{"compound": "Li3AlAs2", "space_group": "No. 72", "method": "HSE06 with spin-orbit coupling", "theoretical band gap [eV]": 1.65}
{"compound": "Rb2YF5", "space_group": "No. 63", "method": "TASK", "theoretical band gap [eV]": 10.14}
{"compound": "Zn3SCl4", "space_group": "No. 119", "method": "HSE06", "theoretical band gap [eV]": 4.57}
{"compound": "NaTaN2", "space_group": "No. 8", "method": "r2SCAN", "theoretical band gap [eV]": 1.79}
{"compound": "PbGe2Br3Cl3", "space_group": "No. 157", "method": "rev-vdW-DF2", "theoretical band gap [eV]": 2.08}
{"compound": "GaSiS", "space_group": "No. 166", "method": "HSE06", "theoretical band gap [eV]": 1.79}
{"compound": "Ga5Si11As4", "space_group": "P-4m2", "method": "r2SCAN", "theoretical band gap [eV]": 0.00}
{"compound": "MAX-phase Nb2GeC", "method": "r2SCAN", "theoretical band gap [eV]": 0.00, "expt.": "band gap 0 eV (a metal, no gap)"}